{"formula": "MoSe8Ti2Zr", "sg": "C2/m", "case": "(100) biaxial strain, ε = +3%", "xc": "HISS", "largest spin moment on one atom [μB]": 1.988}
{"formula": "GdNbO4", "sg": "C2/c", "case": "-1% uniaxial strain along [010]", "xc": "r2SCAN meta-GGA", "net magnetic moment [μB/atom]": 1.2}
{"formula": "AsCl4Rb", "sg": "C2", "xc": "DSH", "calculated smallest direct gap [eV]": 5.899}
{"formula": "EuGa6Ni", "sg": "P4/mmm", "xc": "DFT (PBEsol)", "density [g/cm³]": 7.506, "mean distance to the nearest neighbour [Å]": 2.536, "lattice constant a [Å]": 4.188, "lattice constant c [Å]": 7.934, "mean distance from the Eu site to its 16 nearest neighbours [Å]": 3.293}
{"formula": "Fe6In2Pb3Sn", "sg": "Imm2", "case": "at p = 9 GPa", "xc": "r2SCAN meta-GGA", "remark": "not the ground state", "volume [Å³/atom]": 18}
{"formula": "C6H12N2S4", "sg": "P-1", "case": "at p = 1 GPa", "xc": "HSE06+D3(BJ)", "volume [Å³/atom]": 10}
{"formula": "GeSiSr2Zn2", "sg": "P-6m2", "xc": "PET-OMat-S (machine-learned potential)", "shear modulus (Hill average) [GPa]": 35.11, "Young's modulus (Hill average) [GPa]": 83.71, "elastic constant C11 [GPa]": 111.8, "elastic constant C12 [GPa]": 20.08, "elastic constant C13 [GPa]": 22.76, "elastic constant C33 [GPa]": 64.49}
{"formula": "Cu2LiS3SeTa", "sg": "C2", "xc": "DFT (PBEsol)", "energy relative to the Cm order [meV/atom]": 1.210}
{"formula": "CdHgZn2S4", "sg": "I-42m", "xc": "r2SCAN meta-GGA", "hole mass (harmonic mean over directions) [m_e]": 0.325}
{"formula": "Pt5CuP", "sg": "P4/mmm", "case": "+1.5% biaxial strain in the (001) plane", "xc": "r2SCAN meta-GGA", "density of states within about 0.2 eV of the Fermi level [states/eV per atom]": 0.777, "energy relative to the unstrained cell [meV/atom]": 6.728, "mean in-plane stress, positive in tension [GPa]": 4.591}
{"formula": "HfMnTe4", "sg": "P-3m1", "xc": "HSE06 hybrid DFT", "net magnetic moment [μB/atom]": 0.5}
{"formula": "AuCuLu2", "sg": "Pmc2_1", "xc": "r²SCAN+D3(BJ)", "formation energy [eV/atom]": -0.6}
{"formula": "Ge3WZr4", "sg": "I4/mcm", "xc": "r²SCAN+SOC", "remark": "doubtful: it includes the strain energy of another functional's geometry", "formation energy [eV/atom]": -0.7}
{"formula": "Al6As5BP2", "sg": "Imm2", "xc": "PET-OMAD-S (machine-learned potential)", "elastic Debye temperature [K]": 415.9}
{"formula": "NiZnCl6", "sg": "R-3", "xc": "DFT (PBEsol)", "formation energy [eV/atom]": -0.6}
{"formula": "HfMo5", "sg": "Cmmm", "case": "constrained to the VMo5 lattice", "xc": "HSE06 hybrid DFT", "bulk modulus [GPa]": 326}
{"formula": "CoMoRu3Ti3", "sg": "P4mm", "case": "(100) biaxial strain, ε = +2%", "xc": "HSE06 hybrid DFT", "remark": "doubtful", "energy relative to the unstrained cell [meV/atom]": 15.54, "mean in-plane stress, positive in tension [GPa]": 8.581}
{"formula": "Au2Sc2Zn3", "sg": "C2/m", "xc": "PET-MAD-S 1.6 (machine-learned potential)", "volume [Å³/atom]": 18}
{"formula": "Fe2Ni3Pd3", "sg": "Pm", "case": "(001) biaxial strain, ε = +0.75%", "xc": "DFT (PBEsol)", "density of states within about 0.2 eV of the Fermi level [states/eV per atom]": 1.058, "spin polarisation near the Fermi level [%]": -64.82, "largest spin moment on one atom [μB]": 2.771, "energy relative to the unstrained cell [meV/atom]": 1.556, "mean in-plane stress, positive in tension [GPa]": 2.741}
{"formula": "rock-salt NpS", "xc": "SevenNet-0 (machine-learned potential)", "remark": "without LO-TO splitting", "highest zone-center phonon frequency [cm-1]": 204}
{"formula": "Fe3MnNi3Pt", "sg": "Imm2", "case": "(001) biaxial strain, ε = +1%", "xc": "r2SCAN meta-GGA", "net magnetic moment [μB/atom]": 1.9}
{"formula": "CHf6O2", "sg": "P-31m", "xc": "HISS", "calculated band gap [eV]": 0.0}
{"formula": "BiLaRb2S4", "sg": "P2/m", "case": "at p = 1 GPa", "xc": "HSE06 hybrid DFT", "volume [Å³/atom]": 29}
{"formula": "Pb2BiTaO6", "sg": "P4/mmm", "xc": "DFT (PBEsol)", "formation energy [eV/atom]": -1.6}
{"formula": "C4H12Br6O4Ta2", "sg": "P-1", "case": "at p = 0.5 GPa", "xc": "HSE06+D3(BJ)", "lowest optical phonon at the zone centre (negative if imaginary) [cm⁻¹]": 29.99}
{"formula": "Cu6Ni", "sg": "R-3m", "xc": "r2SCAN meta-GGA", "density of states within about 0.2 eV of the Fermi level [states/eV per atom]": 0.360}
{"formula": "CeSn", "sg": "Pm-3m", "xc": "DFT (PBEsol)", "mean Fermi velocity [10⁵ m/s]": 1.090, "spin polarisation near the Fermi level [%]": 69.53, "largest spin moment on one atom [μB]": 0.944}
{"formula": "tetragonal AuBr3Cs perovskite", "case": "(001) biaxial strain, ε = -0.8%", "xc": "revTPSS", "hole mass (harmonic mean over directions) [m_e]": 0.166, "energy relative to the unstrained cell [meV/atom]": 0.599, "mean in-plane stress, positive in tension [GPa]": -0.319}
{"formula": "BiInSb2Te6", "sg": "C2", "case": "Imm2 atomic arrangement with 67% mixed pairs", "xc": "DFT (PBEsol)", "volume [Å³/atom]": 31}
{"formula": "As2Au2NaRb3", "sg": "Pm", "xc": "HSE06 hybrid DFT", "calculated band gap [eV]": 1.3}
{"formula": "HfO8SiSn2", "sg": "Immm", "xc": "DFT (PBEsol)", "calculated band gap [eV]": 2.0}
{"formula": "Fe13Ge3", "sg": "Pm-3m", "case": "+3% [111] uniaxial strain, lateral dimensions fixed", "xc": "DFT (PBEsol)", "density of states within about 0.4 eV of the Fermi level [states/eV per atom]": 0.944, "spin polarisation near the Fermi level [%]": -11.14, "largest spin moment on one atom [μB]": 2.505, "uniaxial stress, positive in tension [GPa]": 9.903}